First-principles data

Within HSE06, α-WO3 (space group P4/ncc, No. 130) is found to have a computed band gap of 2.4 eV. In experiments on WO3 (phase not stated), the band gap is 2.8 eV (indirect, approximate).
CuIn2GeO6 (space group P21/c) was studied in r2SCAN, where its density equals 6.69 g/cm³, its energy above competing phases equals 21 meV/atom and its cohesive energy equals 4.57 eV/atom.
Within r2SCAN, Ca6La4Y2O15 (space group C2/m, No. 12) is found to have a volume of 15 Å³/atom.
Within r²SCAN+U, CoFe2In3AlO10 (space group R3m, No. 160) is found to have a bulk modulus of 187 GPa.
Within r²SCAN+U, K7Co7O16 (space group P-4, No. 81) is found to have a density of 3.12 g/cm³ and an energy above competing phases of 123 meV/atom.
Within r2SCAN, NaAgSiF6 (space group Pna21) is found to have an energy of formation of -2.9 eV/atom.
Within r2SCAN, Ti3V2Fe10Sn2Ge2Sb (space group I4/mmm) is found to have a density of 8.18 g/cm³, an energy above competing phases of 146 meV/atom, a cohesive energy of 4.46 eV/atom and a states at Fermi level of 0.46 per eV per atom.
La3Zn3Si2 (space group Cmcm, No. 63) was studied in r2SCAN, where its volume equals 24 Å³/atom.
Nb2Mn4Si5 (space group Ibam, No. 72) was studied in r2SCAN, where its shear modulus equals 103 GPa and its Young's modulus equals 253 GPa.
MnCo3NiAl4 (space group Cmmm, No. 65) was studied in r2SCAN, where its shear modulus equals 90 GPa and its Young's modulus equals 228 GPa.
Au(NO3)3 (space group Fmm2) (no spin) was studied in r²SCAN+rVV10, where its computed least direct gap equals 2.16 eV.
Within r2SCAN, ScFe (space group R-3m) is found to have a net moment of 0.8 μB/atom.
Within r2SCAN, GaZr2MoN5 (space group P1, No. 1) is found to have a computed least direct gap of 1.09 eV.
ZnBeAlSi2BN6 (space group P1, No. 1) was studied in a fit to the RPA's screening (on r²SCAN's bands), where its inverse range of the screening equals 1.48 Å⁻¹.
The (111) surface of FePd6Pt (space group Fm-3m) was studied in r2SCAN, where its surface energy equals 1.6 J/m2.
Within r²SCAN+rVV10, In5BiSe (space group P-3m1, No. 164) is found to have a net moment of 0.0 μB/atom.